Computed values

formula & symmetry & system & theory & remark & result & measured \\
\hline
monoclinic ordered Zr$_{0.25}$Ti$_{0.75}$Si & No. 6 & - & PBE & - & shortest distance from Si to its first shell of neighbours 2.415 Å; longest distance from Si to its first shell of neighbours 2.873 Å & - \\
orthorhombic TiNb$_2$HfO$_8$ & No. 35 & - & PBE & doubtful & density of states within about 0.4 eV of the Fermi level 0.454 states/eV per atom; spin polarisation near the Fermi level 47.57 % & - \\
alpha-cristobalite SiO$_2$ & No. 92 & - & r²SCAN & - & lowest optical phonon at the zone centre (negative if imaginary) 51.24 cm⁻¹ & - \\
orthorhombic VGaO$_4$ & No. 65 & - & PBEsol & - & volume 9.9 Å³/atom & - \\
monoclinic NbTaO$_5$ & No. 6 & +3% uniaxial strain along [001], other dimensions held & PBE & - & energy relative to the unstrained cell 11.37 meV/atom; uniaxial stress, positive in tension 8.615 GPa & - \\
hcp Ni & - & - & PBEsol & - & density of states within about 0.2 eV of the Fermi level 1.930 states/eV per atom; spin polarisation near the Fermi level -83.33 %; largest spin moment on one atom 0.691 μB & Ni (fcc, Fm-3m): ordered moment 0.6 μB (for Ni, 0 K, neutron diffraction) \\
monoclinic SnGeSb$_2$Te$_5$ & No. 8 & +2% uniaxial strain along [001] & r²SCAN & - & calculated band gap 0.00 eV & - \\
monoclinic Ge$_3$S$_2$Se & No. 10 & - & PBEsol & - & calculated band gap 0.00 eV & - \\
monoclinic NiCoFe$_2$ & No. 10 & +2% uniaxial strain along [010] & LDA & - & density of states within about 0.2 eV of the Fermi level 0.932 states/eV per atom; mean Fermi velocity 2.840 10⁵ m/s; spin polarisation near the Fermi level -66.32 %; largest spin moment on one atom 2.675 μB & - \\
GaSe & - & free-standing 2D crystal, -1% uniaxial strain along a shortest lattice vector & PBE & - & mean distance to the nearest neighbour 2.479 Å; height between the outermost atoms 4.833 Å; shortest distance from Ga to its first shell of neighbours 2.469 Å; longest distance from Ga to its first shell of neighbours 2.497 Å; transverse strain in the plane 0.227 % & - \\
monoclinic ordered MnSe$_{0.5}$Te$_{0.5}$ & No. 10 & - & HSEsol & - & largest spin moment on one atom 4.462 μB & - \\
trigonal Al$_2$GaCu$_2$ & No. 156 & - & PBEsol & - & volume 14.6 Å³/atom & - \\